{"formula": "wurtzite AlN", "sg": "P63mc", "case": "Si on N's site, charge +2, spin 3/2, about C3v symmetry, nucleus: Al with 4 N at 1.86 to 1.90 Å, 4.9 Å from the atom with the most spin, mean of 6 alike", "xc": "HSE06", "²⁷Al nuclear quadrupole coupling constant (NQCC) [MHz]": -3.64, "asymmetry of the EFG tensor": 0.56, "spin-up minus spin-down electron count in the atom's Voronoi cell [electrons]": 0.006, "p-orbital spin population in the atom's PAW sphere [electrons]": 0.003, "atomic d spin population ρd (PAW sphere) [electrons]": 0.002}
{"formula": "corundum (Al2O3)", "case": "chlorine replacing oxygen next to an aluminum vacancy (Cl_{O}–V_{Al}), charge +1, spin 1/2, about C1 symmetry, nucleus: Al with 6 O at 1.80 to 1.98 Å, 1.92 Å from the atom with the most spin", "xc": "DD-PBE0 on HSE06 geometries", "remark": "the ground state is unsure; the sign means little, as η is near 1", "²⁷Al nuclear quadrupole coupling constant (NQCC) [MHz]": 5.57}